1. indium manganese gallium fluoride InMnGaF6 in P312, trigonal: hybrid DFT (HSE06) length of lattice vector a 5.463 Å, theoretical density 3.806 g/cm3, longest center-to-vertex distance in the F coordination polyhedron 2.130 Å
2. lanthanum copper oxide La3CuO6 in P2/m, monoclinic: SevenNet-0 (machine-learned potential) bulk modulus 108 GPa
3. Zn2Cd3SSe4 in Imm2, +1.5% biaxial strain in the (001) plane: optB88-vdW calculated Eg (direct) 0.654 eV
4. intermetallic SrMn2Sn2 in I4/mmm, tetragonal: DFT (r2SCAN) (remark: without LO-TO splitting) ω_max(Γ) 202 cm⁻¹
5. potassium sodium rubidium selenide KNaRb2Se2 in P4mm, tetragonal: TASK median of the energy distribution of optical transitions 8.094 eV
6. titanium vanadium ruthenium nitride TiV2RuN4 in P-3m1, trigonal: DFT (PBEsol) (remark: without LO-TO splitting) ω_max(Γ) 644 cm⁻¹
7. CdPb3S3Se in R3m, rhombohedral: DFT (PBEsol) me* 0.23 m0
8. intermetallic RhAuSn2 in P-3m1, trigonal: DFT (PBEsol) room-temperature resistivity 11.5 μΩ cm
9. InNbO4 in P2/c: TASK calculated E_gap 4.32 eV
10. In2Al2N3P in P3m1: DFT (LDA) V/N 14.4 Å³/atom
11. barium scandium sodium oxide Ba2ScNaO4 in P4/mmm, tetragonal: DFT (PBEsol) (remark: doubtful) mean clamped-ion dielectric constant 4.847, polarization-averaged long-wavelength refractive index 2.201
12. intermetallic MnPdNi10 in C2/m, monoclinic: DFT (r2SCAN) electronic DOS in a window of about ±0.4 eV centered on the Fermi energy 0.941 states/eV per atom, spin polarisation near the Fermi level -69.26 %, largest single-site spin moment (m_max) 3.709 μ_B
13. Rb2HfCl4Br2 in I4/m: hybrid DFT (HSE06) (remark: without LO-TO splitting) ω_max(Γ) 309 cm⁻¹
14. NbS2Se2Sn in P-6m2, hexagonal, at 1.5 GPa: r²SCAN+D3(BJ) (remark: without LO-TO splitting) ω_max(Γ) 374 cm⁻¹
15. Li5PS in P4/mmm, tetragonal: DFT (r2SCAN) me* 0.51 m0
16. intermetallic ScZr5 in P-62m, hexagonal: hybrid DFT (HSE06) lowest zone-center optical phonon frequency (negative if imaginary) 120.8 cm⁻¹